Within r2SCAN+rVV10, a Si dangling bond (backed by three Si) near the interface of SiO2 on Si(001) (0.7 Å into the Si from interface 2, total charge 0, reaction: Si-F + H2O → Si-OH + HF) (remark: one path at one site in one model; not checked against measurements) is found to have an E_rel of the initial state (ref. charge-neutral passivated site alone and free H₂O) of -0.44 eV, a saddle-point energy measured from the neutral passivated site and a gas-phase H₂O molecule at infinite separation of 0.69 eV and an EFS relative to isolated neutral passivated site + H₂O(g) of -0.19 eV.